DFT results

With r²SCAN, we obtain for SrIrPdGa2 (space group #119) a size of the Pd NMR quadrupolar coupling C_Q of 70.3 MHz, a highest Pd NQR frequency of 21.1 MHz, a zz component of the Ga electric-field-gradient tensor in its principal axis system of -4.43 ×10²¹ V/m², a η_Q(Ga) of 0.22, a size of the Ga NMR quadrupolar coupling C_Q of 18.3 MHz and a highest Ga NQR frequency of 9.23 MHz.
Calculations on Tl2CeUS4 (space group P2/m) with r²SCAN+rVV10 yield a n(Tl 6s) per atom summed over filled states of 1.9, a barycentre of the filled part of the Tl 6s band referenced to the valence band edge E_v of -5.59 eV, a n(Tl 6p) per atom summed over filled states of 0.9, a n(Ce 5d) per atom summed over filled states of 1.7, a n(Ce 4f) per atom summed over filled states of 1.2 and a barycentre of the filled part of the Ce 4f band referenced to the valence band edge E_v of -0.45 eV.
Calculations on NaThCoH6 (space group #216) with r²SCAN yield an E_form of -0.4 eV/atom.
With r²SCAN, we obtain for BaBiIO6 (space group P312) a r2SCAN band gap without spin-orbit coupling of 3.19 eV.
Calculations on Ba3Mg9Ag2 (space group #71) with r²SCAN yield a volume-normalized absorption cross section of a small nanosphere in water (400–700 nm) of 29 μm²/μm³ and a volume-normalized absorption cross section of a small nanosphere in water (700–1350 nm) of 4.4 μm²/μm³.
Calculations on Ta6Mo2Os (space group C2/m) with r²SCAN yield a ⟨q_Bader⟩(Ta) of 0.47 e, a ⟨q_Bader⟩(Mo) of -0.51 e and a ⟨q_Bader⟩(Os) of -1.84 e.
Calculations on Sc2MgRh4In (space group #123) with r²SCAN yield a reflectivity at 450 nm of 41 %, a reflectivity at 550 nm of 43 %, a reflectivity at 633 nm of 59 % and a reflectivity at 650 nm of 60 %.
With r²SCAN+rVV10, we obtain for AgPuBr5 (space group #15) a magnetic moment of 0.6 μB/atom.
With r²SCAN, we obtain for ScRuPdAl (space group #99) a density of electronic states at ε_F of 0.27 per eV per atom.
Calculations on ThPo2Cl2 (space group C2/m) with HSE06 yield a computed electronic band gap E_g with SOC included of 0.00 eV.
With r²SCAN, we obtain for TiNiP (space group P21/m) an Im ε_inter at ħω = 3 eV of 15 and an Im ε_inter at ħω = 5 eV of 8.1.
Calculations on Ca2Rh4GeAs3 (space group #115) with r²SCAN yield a volume-normalized absorption cross section of a small nanosphere in water (400–700 nm) of 26 μm²/μm³ and a volume-normalized absorption cross section of a small nanosphere in water (700–1350 nm) of 5.8 μm²/μm³.